LAK on r2SCAN geometries run on amorphous In-Zn oxide (In:Zn = 5:1), In atom (bonded to 6 O; 3.88 Å from the defect) at interstitial H (charge +1; as a hydroxyl; nearest metals In at 2.6 Å, In at 2.8 Å, In at 2.9 Å, In at 2.9 Å and In at 3.1 Å) (remark: such values missed their lab check, which had only other elements; a learned potential made the glass) finished: ¹¹⁵In C_Q = 110 MHz